We ran SevenNet-0 (machine-learned potential) on ordered ZnSe0.2Te0.8 (I-4) and found that its lowest optical phonon frequency at Γ (imaginary shown as negative) is 52.30 cm^-1.
We ran DFT (PBEsol) on MgLa3N (Pmmm) and found that its volume per atom is 26.8 A^3/atom.